[PET-OMat-S (machine-learned potential)] Nb2Ru3Co3 (P-4m2, No. 115): bulk modulus K = 228 GPa